Q: What does r²SCAN with semicore states give for an O atom (bonded to 4 Zn at 1.93 to 1.99 Å) in amorphous oxide of In and Zn in the atomic ratio 1:5 (undefected host, quenched structure no. 5) (remark: such values missed their lab check; a learned potential made the glass)?
A: The C_Q(¹⁷O) is -2.26 MHz.

Q: What does ωB97X-D3(BJ) give for gaseous Cu(nacnac)(NCMe)⁺ (doublet, rearranged, cation of: (acetonitrile)(N,N'-dimethyl-2,4-pentanediiminato)copper)?
A: The energy of zero-point vibrations is 6.551 eV.

Q: What does r²SCAN+rVV10//rev-vdW-DF2 give for adsorbed AlH2Cl on Al/Ru-terminated RuAl(110) (remark: the same calculation in rev-vdW-DF2 missed its lab check; the slab's lower magnetic state isn't used)?
A: The adsorption energy E_ads (negative = bound) is -4.35 eV and the E_f [reference phases: Al(s), HCl(g), H2(g)] is -4.44 eV.

Task: estimate the result of a mean-field microkinetic model on r²SCAN+rVV10//rev-vdW-DF2 (worse than guessing on published processes) for thermal ALD of Ni2Al3 on Al-terminated Ni2Al3(10-11) from Ni(CH2CHCH2)2, then Al(CH3)3 (doses: 10 Pa for 2 s then 100 Pa for 10 s, with 5 s purges) (remark: this model missed its lab check; growth from the precursor alone may be false; the precursor already loosens a ligand as it lands; the model has no sink for the precursor's carbon, so any that stays limits growth; saturation is unsure, as dense layers rebuild the surface; no growth of Ni2Al3, with solid C favoured; that may be false, as this functional puts deposition too far uphill; the amount may depend on the film's assumed reach; not yet steady).
Answer: net growth per cycle (GPC) of Al at 200 °C 0.018 atoms/nm² and net growth per cycle (GPC) of Ni at 200 °C 0.0066 atoms/nm²

Task: estimate the RPBE on r²SCAN geometries result for Cd substituting for vanadium in VN [P-6m2, hexagonal] (element-rich limits at μ_i = μ_i(pure element) or where a vacancy formation energy reaches zero, other compounds neglected) (remark: not checked against measurements; a structure wasn't relaxed in its final electronic state).
Answer: defect formation energy of dissolved Cd, V-rich chemical potentials, bulk Cd reference 6.79 eV and defect formation energy of dissolved Cd, N-rich chemical potentials, bulk Cd reference 4.85 eV

Q: What does HSE06 + one-dimensional multiphonon theory give for N substituting for O in anatase TiO2 (μ_tot(q = +2) = 1 μB, μ_tot(q = +1) = 0 μB, q = +2 in a metastable atomic configuration) (remark: one charge is never the lowest (negative U); other routes probably dominate; such values missed their lab check badly, and real capture can be far faster)?
A: The direct nonradiative multiphonon electron capture cross section at room temperature, initial charge state +2 is 1e-16 cm², the direct nonradiative multiphonon electron capture cross section at T = 150 K, initial charge state +2 is 2.3e-16 cm², the direct nonradiative multiphonon electron capture cross section at T = 450 K, initial charge state +2 is 6.1e-17 cm², the nonradiative electron capture coefficient at room temperature, direct multiphonon emission, for a center initially in charge state +2 is 1.3e-09 cm³/s and the activation energy of the electron capture cross-section near 300 K, charge state +2 is -0.03 eV.

Q: What does r²SCAN ΔSCF on r²SCAN+rVV10 geometries give for an O atom (in C4H10AlO; bonded to C and Al, and to Ti of the surface) of the adsorbed product of the step AlMe2(OiPr) → AlMe(OiPr)* + Me* on bare TiN(100) surface (at a coverage of 0.86/nm²) (remark: not checked against measurements; the program warned about the relaxation's electronic state; the product may have lower forms; the hole is probably overscreened in this small cell)?
A: The core-level O 1s binding-energy shift (relative to O bonded to C and Al in gaseous AlMe2(OiPr), after adding the adsorbate-free surface's work function) is -1.57 eV and the final-state (screening) part of the O 1s shift (relative to O bonded to C and Al in gaseous AlMe2(OiPr), after adding the adsorbate-free surface's work function) is -2.01 eV.

Q: What does HSE06 (relaxed in HSE06) give for an O vacancy holding one H in amorphous In-Sn oxide (In:Sn = 5:1) (7 sampled sites that can trap electrons, Fermi level at the conduction band minimum) (remark: a learned potential made the glass; not checked against measurements)?
A: The percentage of sites whose stable charge state is +1 is 100 %.

Task: estimate the r²SCAN on HSE06 geometries result for S on P's site next to a vacancy of Ga in zinc-blende GaP [F-43m] (charge -1, spin 1/2, about Cs symmetry, nucleus: P with 3 Ga at 2.33 to 2.37 Å, with the most spin, mean of 2 alike).
Answer: integrated spin magnetization in the atom's Voronoi volume 0.316 electrons

Task: estimate the HSE06 on r²SCAN geometries result for an O atom (bonded to 2 In and 2 Zn; 3.38 Å from the defect) at an O vacancy with one H 3.9 Å away (charge -1; as H on metal; the missing O was bonded to 1 In, 2 Ga and 1 Zn; the metals nearest to the vacant site are Ga at 1.8 Å, In at 2.0 Å, In at 2.2 Å, Zn at 2.5 Å and In at 3.2 Å) in amorphous In-Ga-Zn oxide (In:Ga:Zn = 1:2:1) (remark: such values missed their lab check; a learned potential made the glass; the structure isn't a minimum in HSE06; metals trap two of the electrons, and in HSE06 such forms are almost never as stable as charge +1; the sign means little, as η is near 1).
Answer: C_Q(¹⁷O) -1.96 MHz

Q: What does HSE06 ΔSCF on r²SCAN geometries give for a P–Ti defect pair (P_Si–Ti_Hf) in zircon-type HfSiO4 (charge +1, atom: P with 4 O at 1.53 to 1.55 Å, part of the defect) (remark: such values missed their lab check, which had only other elements)?
A: The ΔE_B(P 2p) relative to P_Si (q = +1) is -0.21 eV.

Q: What does TASK on r²SCAN geometries give for MgZnO2, Pmc2₁ phase, with 6.25% of Mg replaced by Nb (1.3 × 10^21 cm^-3) (ordered alloy, periodically repeated neutral dopants, lattice constants fixed at the undoped r2SCAN values, no SOC) (remark: the same calculation in HSE06 missed its lab check)?
A: The increase in the optical gap ΔE_g,opt (undoped host, rigid bands, equal electron density) is 1.032 eV, the Drude effective mass of the dopant-free host with as many conduction electrons, modelled with rigid bands is 0.515 m0 and the rigid-band unscreened plasma energy of the pristine host at equal electron density is 1.88 eV.